Simulation summary

BaCu3Ni4(P2O7)4 (P2) by r2SCAN+U -> formation energy -2.1 eV/atom
In4SeS5 (Pmmn) by r2SCAN+rVV10 -> volume 24 Å³/atom
BaEr2Se4 (Pnma) by r2SCAN+rVV10 -> shear modulus 32 GPa, Young's modulus 82 GPa
SiSe (Cmcm), (010) slab by r2SCAN+rVV10 -> ionization energy 4.6 eV
CeTi7N8 (Fm-3m) by r²SCAN -> formation energy -1.8 eV/atom
Ba3SrRu2O9 (P6_3/mmc), (11-24) slab by r²SCAN -> surface energy 1.0 J/m2
MgZr2N3 (P-3m1) by r²SCAN -> volume 12 Å³/atom
NbGa2Al (I4/mmm), (112) slab by r²SCAN -> surface energy 1.5 J/m2
ZrFeP (P-62m), (11-21) slab by RPBE -> adsorption energy of N by RPBE -1.31 eV
MgInSbTe (Pmn2_1), point defect H_i by r²SCAN -> binding energy of one added H atom -1.57 eV, volume that one added H atom takes up -7.9 Å³, change of the cell's net moment with one H atom added 0.00 μB
TaB (Pnma) by r²SCAN -> formation energy -0.9 eV/atom
PbCd2Te4 (I-42m) by r2SCAN+rVV10 -> bulk modulus 16 GPa